Simulation summary

hexagonal magnesium nitride chloride (P-6m2); DFT-HSE06; theoretical Eg 0.00 eV
Ba2SO (Pmma); DFT-r2SCAN; theoretical Eg 1.71 eV
hexagonal Ti2TaC (P6_3/mmc), under 15 GPa pressure; DFT-HSE06; theoretical Eg 0.00 eV
trigonal Cd6S4SeTe (P3m1); DFT-HSE06; theoretical Eg 0.77 eV